- In4Ga4Se6TeS [No. 38], under uniaxial strain of +1% in the [010] direction: DFT-PBE a-axis length 6.423 Å, b-axis length 11.72 Å, lattice constant c 11.59 Å, density 5.223 g/cc, average nearest-neighbor distance 2.630 Å, minimum first-shell coordination distance d_min of S 2.332 Å
- BaI2 [R-3m]: optB88-vdW ΔEf -2.32 eV per atom [observed: BaI2 (Pnma): formation enthalpy -602 kJ/mol (298 K)]
- InAlN2 [Cm]: DFT-PBEsol (remark: doubtful) orientationally averaged electronic relative permittivity εr,∞ 6.193, polarization-averaged long-wavelength refractive index 2.489
- ZnAl2P2I2 [R3m]: rev-vdW-DF2 density of states N(E) averaged over approximately EF ± 0.4 eV 0.339 states/eV per atom
- Mg4Bi2O9 [No. 165]: PET-MAD-S 1.6 (machine-learned potential) volume per atom 11.5 Å³ per atom
- PbZnTe2 [No. 160]: HSE03 calculated bandgap 0.98 eV
- HgGa2S4 [Ama2]: rSCAN (remark: doubtful: it includes the strain energy of another functional's geometry) E − E(I-4 ordering) 56.38 meV atom⁻¹
- ScV2N2Br [No. 187]: DFT-PBEsol bulk elastic modulus 164 GPa
- Sr2PbGeO6 [No. 225]: SevenNet-l3i5 (machine-learned potential) (remark: without LO-TO splitting) maximum zone-center phonon frequency (no LO-TO splitting) 710 1/cm
- anatase titanium dioxide, biaxially strained by +1% in the (001) plane: GFN1-xTB (tight binding) strain energy 1.326 meV atom⁻¹, average in-plane normal stress (+ tensile, − compressive) 2.096 GPa
- Ba4HfZrTi2O12 [No. 38]: DFT-PBE volume per atom 14.2 Å³ per atom
- Al2PAs [No. 160], +4.5% (0001) biaxial strain, out-of-plane dimension fixed: DFT-PBEsol static εr 12.0
- Ge2SSe [P4/mmm]: DFT-PBEsol lowest Γ-point phonon frequency excluding acoustic modes (imaginary reported as negative) -107.7 1/cm
- InGaN2 [No. 115], biaxially strained by +1% in the (001) plane: DFT (LDA) volume per atom 13.2 Å³ per atom
- RuRhAl2 [P2/m], P2/m order: DFT (LDA) density of states N(E) averaged over approximately EF ± 0.4 eV 0.365 states/eV per atom
- cubic calcium zirconate [No. 221]: WC electron effective mass 0.49 mₑ